Simulation summary

[PET-OMat-S (machine-learned potential)] B1 scandium monosulfide, uniaxial strain ∥ [110]: +3.6%: min. optical phonon freq. at Γ (imag. as negative) = 291.6 1/cm
[DFT-PBEsol] sodium calcium lanthanum fluoride (NaCaLaF6) [#143]: min. optical phonon freq. at Γ (imag. as negative) = 88.63 1/cm
[PET-MAD-S 1.6 (machine-learned potential)] Hg2Be3S2Te3 [#44]: ΔHf = -0.44 eV atom⁻¹
[DFT-PBEsol] W-Fe-Ni compound WFe2Ni [#123], under 2.5 GPa: DOS within ~0.2 eV of EF = 0.948 states/eV per atom, average electron speed at the Fermi level = 2.434 10⁵ m/s, spin polarization near the Fermi level = -20.01 %, largest on-site spin moment = 0.918 μ_B